Formula & Space group & Method & Result \\
\hline
rhombohedral Sc₃Pt₄In & R-3m & r²SCAN & 5p-projected electron count per In site in the occupied bands 2.4; centre of gravity of the occupied In 5p states with respect to the Fermi energy -3.63 eV \\
rhombohedral HfTiCN & R3m & r²SCAN & 2p-projected electron count per N site in the occupied bands 4.2; centre of gravity of the occupied N 2p states with respect to the Fermi energy -5.07 eV \\
Ba2GaBi5 & I4mm & r2SCAN+rVV10 & 5p-projected electron count per Ba site in the occupied bands 6.0; centre of gravity of the occupied Ba 5p states with respect to the Fermi energy -14.09 eV; 4s-projected electron count per Ga site in the occupied bands 1.7; centre of gravity of the occupied Ga 4s states with respect to the Fermi energy -5.12 eV; 4p-projected electron count per Ga site in the occupied bands 1.9; 6s-projected electron count per Bi site in the occupied bands 1.9 \\
cubic SrB₆ & Pm-3m & r²SCAN & 2p-projected electron count per B site in the occupied bands 2.5; centre of gravity of the occupied B 2p states with respect to the Fermi energy -4.34 eV \\
tetragonal LiLaBiH & P4/nmm & r²SCAN & 5d-projected electron count per La site in the occupied bands 1.9; 4f-projected electron count per La site in the occupied bands 0.2; occupied La 4f band centre relative to the VBM -2.01 eV; 6s-projected electron count per Bi site in the occupied bands 1.6; occupied Bi 6s band centre relative to the VBM -10.75 eV; 6p-projected electron count per Bi site in the occupied bands 4.1 \\
tetragonal Sr₂PtBiN & P4/mmm & r2SCAN+rVV10 & 2p-projected electron count per N site in the occupied bands 4.3; centre of gravity of the occupied N 2p states with respect to the Fermi energy -4.69 eV \\
orthorhombic IrAu₂Sn₆ & Immm & r²SCAN & 5d-projected electron count per Ir site in the occupied bands 8.2; centre of gravity of the occupied Ir 5d states with respect to the Fermi energy -3.03 eV; 5d-projected electron count per Au site in the occupied bands 9.6; centre of gravity of the occupied Au 5d states with respect to the Fermi energy -5.55 eV; 5s-projected electron count per Sn site in the occupied bands 1.6; centre of gravity of the occupied Sn 5s states with respect to the Fermi energy -7.42 eV \\
orthorhombic Ba₄Pt₃Au & Pmm2 & r²SCAN & 5p-projected electron count per Ba site in the occupied bands 6.0; centre of gravity of the occupied Ba 5p states with respect to the Fermi energy -13.87 eV; 5d-projected electron count per Pt site in the occupied bands 9.5; centre of gravity of the occupied Pt 5d states with respect to the Fermi energy -2.51 eV; 5d-projected electron count per Au site in the occupied bands 9.8; centre of gravity of the occupied Au 5d states with respect to the Fermi energy -4.83 eV \\
cubic Sc₂PdGe & Fm-3m & r²SCAN & 3d-projected electron count per Sc site in the occupied bands 1.8; centre of gravity of the occupied Sc 3d states with respect to the Fermi energy -2.51 eV; 4d-projected electron count per Pd site in the occupied bands 9.3; centre of gravity of the occupied Pd 4d states with respect to the Fermi energy -3.64 eV; 4s-projected electron count per Ge site in the occupied bands 1.5; centre of gravity of the occupied Ge 4s states with respect to the Fermi energy -9.15 eV \\
tetragonal Ca₅GaGe₂ & I4/mcm & r²SCAN & 4s-projected electron count per Ga site in the occupied bands 1.7; centre of gravity of the occupied Ga 4s states with respect to the Fermi energy -5.63 eV; 4p-projected electron count per Ga site in the occupied bands 3.4; centre of gravity of the occupied Ga 4p states with respect to the Fermi energy -0.88 eV; 4s-projected electron count per Ge site in the occupied bands 1.6; centre of gravity of the occupied Ge 4s states with respect to the Fermi energy -7.93 eV \\
orthorhombic La₅Sn₂Ge & Pbam & r²SCAN & 5d-projected electron count per La site in the occupied bands 2.1; centre of gravity of the occupied La 5d states with respect to the Fermi energy -1.49 eV; 4f-projected electron count per La site in the occupied bands 0.1; centre of gravity of the occupied La 4f states with respect to the Fermi energy -1.16 eV; 5s-projected electron count per Sn site in the occupied bands 1.4; centre of gravity of the occupied Sn 5s states with respect to the Fermi energy -6.84 eV \\
orthorhombic Ca₅Al₂Bi₆ & Pbam & r2SCAN+rVV10 & 3p-projected electron count per Al site in the occupied bands 2.1; 6s-projected electron count per Bi site in the occupied bands 1.8; centre of gravity of the occupied Bi 6s states with respect to the Fermi energy -10.69 eV; 6p-projected electron count per Bi site in the occupied bands 4.2; centre of gravity of the occupied Bi 6p states with respect to the Fermi energy -2.04 eV \\
tetragonal ordered NiGa₀.₈Al₀.₂ & P4/mmm & r²SCAN & 3d-projected electron count per Ni site in the occupied bands 8.9; centre of gravity of the occupied Ni 3d states with respect to the Fermi energy -2.24 eV; 4s-projected electron count per Ga site in the occupied bands 1.1; centre of gravity of the occupied Ga 4s states with respect to the Fermi energy -7.90 eV; 4p-projected electron count per Ga site in the occupied bands 2.4; centre of gravity of the occupied Ga 4p states with respect to the Fermi energy -4.80 eV \\
trigonal RbInMo₂O₈ & P-3m1 & r²SCAN & 4p-projected electron count per Rb site in the occupied bands 6.0; occupied Rb 4p band centre relative to the VBM -7.85 eV; 5s-projected electron count per In site in the occupied bands 0.5; occupied In 5s band centre relative to the VBM -5.38 eV; 5p-projected electron count per In site in the occupied bands 0.7; occupied In 5p band centre relative to the VBM -3.60 eV \\
hexagonal SrNiAs & P6₃/mmc & r²SCAN & 3d-projected electron count per Ni site in the occupied bands 9.0; centre of gravity of the occupied Ni 3d states with respect to the Fermi energy -1.40 eV; 4s-projected electron count per As site in the occupied bands 1.7; centre of gravity of the occupied As 4s states with respect to the Fermi energy -10.92 eV; 4p-projected electron count per As site in the occupied bands 4.4; centre of gravity of the occupied As 4p states with respect to the Fermi energy -2.95 eV \\
CsTmP4O12·6H2O & C2/c & r²SCAN & 3p-projected electron count per P site in the occupied bands 1.1; occupied P 3p band centre relative to the VBM -5.41 eV; 2p-projected electron count per O site in the occupied bands 5.0; occupied O 2p band centre relative to the VBM -2.68 eV \\